Simulation summary

LaScAs2 [R-3m] by DFT (r2SCAN) -> number of 5d electrons per lanthanum atom in filled states 2.0, number of 4f electrons per lanthanum atom in filled states 0.2, band center ε_4f − EF of occupied La states -1.46 eV, number of 3d electrons per scandium atom in filled states 1.6, number of 4s electrons per arsenic atom in filled states 1.6, band center ε_4s − EF of occupied As states -10.04 eV
La2AuZn3 [Pmm2] by DFT (r2SCAN) -> number of 3d electrons per zinc atom in filled states 9.9, band center ε_3d − EF of occupied Zn states -7.35 eV
CrFe14Zn [Cmmm] by DFT (r2SCAN) -> number of 3d electrons per chromium atom in filled states 5.0, band center ε_3d − EF of occupied Cr states -3.20 eV, number of 3d electrons per iron atom in filled states 6.8, band center ε_3d − EF of occupied Fe states -2.50 eV, number of 3d electrons per zinc atom in filled states 9.9, band center ε_3d − EF of occupied Zn states -7.59 eV
Ag4ZnIn7 [P-3m1] by DFT (r2SCAN) -> number of 5p electrons per indium atom in filled states 2.1, band center ε_5p − EF of occupied In states -3.54 eV